otherwise H-covered Si(110), band of the bend of SiH bonded to three Si (4 modes per cell) at the reacting site before the step SiH2Cl2(g) → SiH2Cl* + Cl* (at two bonded surface atoms (bare Ge and bare Ge)), 1.3 nm² cell | DFT-PBEsol (remark: not checked against measurements; rough, from few k-points) | infrared intensity (per cell, summed over both in-plane directions): 1200 km/mol
α-cristobalite SiO2(101) with 4.9 Si-H per nm², band of the bend of SiH bonded to three O (mixed with the motion of the slab's own bonds; 16 modes per cell), 1.6 nm² per periodic cell | rev-vdW-DF2 (remark: not checked against measurements) | infrared intensity (per cell, field normal to the surface): 52 km/mol